Computed values

crystal & space group & functional & formation energy [eV per atom] \\
\hline
MgZnAl₄As₄Te₂ & Pmc2₁, No. 26 & r²SCAN & -0.63 \\